Simulation summary

When CaV3O5 in P21/m is calculated with r2SCAN+U and HSE06, the band center of the strongest IR absorption is 462 cm^-1, the IR intensity of the most intense mode is 2055 km/mol, the total infrared intensity is 10433 km/mol and the largest ω_LO among the polar modes is 753 cm^-1.
When K2O12SrV4 in No. 125 is calculated with r²SCAN, the band center of the strongest IR absorption is 819 cm^-1, the IR intensity of the most intense mode is 8237 km/mol, the total infrared intensity is 14027 km/mol and the largest ω_LO among the polar modes is 1023 cm^-1.
We ran r²SCAN on Ca3N3Ta in No. 63 and found that its band center of the strongest IR absorption is 664 cm^-1, its IR intensity of the most intense mode is 1448 km/mol, its total infrared intensity is 5781 km/mol and its largest ω_LO among the polar modes is 799 cm^-1.
When O12PdSr4Ti3 in No. 2 is calculated with r²SCAN, the band center of the strongest IR absorption is 74 cm^-1, the IR intensity of the most intense mode is 5866 km/mol, the total infrared intensity is 40283 km/mol and the largest ω_LO among the polar modes is 760 cm^-1.